| compound | space group | case | experiment | method | result |
|---|---|---|---|---|---|
| TcO2 | P2_1/c | - | formation enthalpy -433.3 kJ/mol (298 K) | r²SCAN | formation energy from the elements -1.67 eV/atom |
| K2UTiO6 | C2/m | - | - | r²SCAN | high-frequency relative permittivity 4.93; minimum optical phonon frequency at q = 0 69 cm^-1; highest phonon frequency at Γ with the non-analytical term correction 840 cm^-1; average polar-mode frequency ⟨ω⟩ 128 cm^-1 |
| NaSrSb | Pnma | - | - | HSE06 | computed energy gap 1.75 eV |
| LaLu5Ru2Rh2 | P4/mmm | - | - | r²SCAN | formation energy from the elements -0.64 eV/atom |
| Ti36Al20N21 | P-3m1 | - | - | r²SCAN | spin polarization of the current (negative for minority spin) 0.0 %; free-carrier plasma frequency along the direction where it is highest 3.61 eV; product of bulk resistivity and electron mean free path 22.9 10⁻¹⁶ Ω m²; resistivity–mean free path product along the most favorable axis 15.5 10⁻¹⁶ Ω m²; root-mean-square band velocity at EF 3.31 10⁵ m/s |
| AlBr2O4(ClO2) | P1 | - | - | r²SCAN | computed energy gap 2.67 eV |
| SrTh(PO4)2 | P-1 | temperature: 300 | - | r²SCAN | lattice thermal conductivity κL in the c direction at 300 K from the phonon BTE with the r2SCAN functional 2.60 W m-1 K-1 |
| KNi2In6Ga3 | P6/mmm | - | - | r²SCAN | V/N 21.2 Å3/atom |